AlV2BO8 in C2, no. 5 by r2SCAN => magnetic moment 0.00 μB/atom
Co2FeO4 in R-3m by r2SCAN => volume 9.9 Å³/atom
KZnFeF6 in Imma by r2SCAN+U => density 3.29 g/cm³
LiAu2 in Fd-3m, no. 227 by r2SCAN => volume 19.2 Å³/atom
NaNiF4 in Cmc2_1, no. 36 by HSE06 => calculated least direct gap 2.66 eV, density 3.55 g/cm³
cotunnite-type ZrO2 in Pnma, no. 62 by PBE => formation energy -3.30 eV/atom [measured: ZrO2 (phase not stated): formation enthalpy = -1100.6 kJ/mol, or -3.8023 eV/atom (298 K)]
ErGa3 in Pm-3m by PBE (remark: 4f moments left out) => magnetic moment 0.00 μB/atom
MgIn2Se4 in C2/m, no. 12 by r2SCAN+rVV10 => density 4.96 g/cm³, energy above competing phases -14 meV/atom, cohesive energy 3.48 eV/atom
ReTcB4 in Pmmn, no. 59, compare: mixture by LDA => volume in LDA 8.77 Å³ per atom, formation energy in LDA -0.472 eV per atom
CdMn2O4 in I41/a by r2SCAN => volume 11.8 Å³/atom
Cu2HgBr4 in I-42m, no. 121 by r2SCAN+rVV10 => density 5.83 g/cm³, energy above competing phases 39 meV/atom, cohesive energy 2.54 eV/atom
LuAl3Se6 in P-31c, no. 163 by r2SCAN => calculated least direct gap 3.39 eV
SrCdBiH in R-3m, no. 166 by r2SCANh => calculated least direct gap 0.93 eV, density 6.22 g/cm³
FeSeS in P213 by r2SCAN => shear modulus 123 GPa, Young's modulus 285 GPa
Hf4Al3 in P6/mmm, no. 191, NSP calculation by r2SCAN => volume 19.1 Å³/atom
CsNiICl2 in P4/mmm by r2SCAN+U+rVV10 => volume 27.8 Å³/atom